DFT results

[HISS] AlTa5 (space group No. 12), at 9 GPa: theoretical band gap Eg = 0.00 eV
[LDA] C2H6N10S2 (space group No. 2): theoretical band gap Eg = 2.20 eV
[HSE] RbK2P (space group P4/mmm), P4/mmm order with 33% unlike pairs: theoretical band gap Eg = 0.00 eV
[GGA-PBEsol] LaLuP2 (space group R-3m), P2/m order with 50% unlike pairs: theoretical band gap Eg = 0.00 eV
[HSE06+D3] SiH4 (space group No. 217), -2.4% biaxial strain in the (111) plane: theoretical band gap Eg = 8.13 eV
[MN15] CsCrTe2 (space group R3m): theoretical band gap Eg = 1.65 eV
[HSE] Al6NiPtTi4 (space group No. 44), +1% biaxial strain in the (001) plane, other dimensions held: theoretical band gap Eg = 0.00 eV
[SOGGA] In2CuAg2Pd (space group No. 156), on the lattice of NiAg2CuIn2: theoretical band gap Eg = 0.00 eV
[DD-RSH-CAM] IrCaNaH6 (space group No. 129), -0.8% biaxial strain in the (001) plane: theoretical band gap Eg = 5.90 eV
[r²SCAN] NiCo2Ti3 (space group No. 15), -2.25% uniaxial strain along [001]: theoretical band gap Eg = 0.00 eV
[r²SCAN+D3(BJ)+SOC] C8H6N2O2Te4 (space group P-1), +1.5% biaxial strain in the (010) plane: theoretical band gap Eg = 0.00 eV
[vdW-DF-C09] WBi2O6 (space group No. 12), -1% biaxial strain in the (100) plane: theoretical band gap Eg = 1.93 eV
[HSE06+D3] SnGeSSe3 (space group P21/m), +3% biaxial strain in the (100) plane: theoretical band gap Eg = 1.01 eV
[HSE] YSr2O3 (space group No. 164), P-3m1 order with 17% unlike pairs: theoretical band gap Eg = 0.00 eV
[BEEF-vdW] Zn3CdBe3S7 (space group No. 160): theoretical band gap Eg = 2.03 eV
[TM] Ti3ZrHf4O4 (space group No. 8), +1.6% biaxial strain in the (010) plane: theoretical band gap Eg = 0.00 eV
[HSE] ZnSnCd2O4 (space group No. 10), at 16 GPa: theoretical band gap Eg = 0.00 eV
[r²SCAN] Ag3P (space group No. 221): theoretical band gap Eg = 1.42 eV
[HSE] Zn2HgPbTe4 (space group No. 156): theoretical band gap Eg = 1.24 eV
[HSE] Fe5Co2Pt (space group R3m): theoretical band gap Eg = 0.00 eV
[RS-DDH] YBrClI (space group No. 2), -1% uniaxial strain along [010]: theoretical band gap Eg = 4.15 eV
[DD-PBE0] ScAg3As2O8 (space group C2/m), +0.8% biaxial strain in the (100) plane: theoretical band gap Eg = 3.11 eV
[WC] LaMoN3 (space group Ama2), on the lattice of YMoN3: theoretical band gap Eg = 0.99 eV
[EV93] InSe (space group No. 12), +2% uniaxial strain along [100], other dimensions held: theoretical band gap Eg = 1.60 eV; vs experimental value: unstrained InSe (phase not stated): band gap = 1.32 eV (0 K)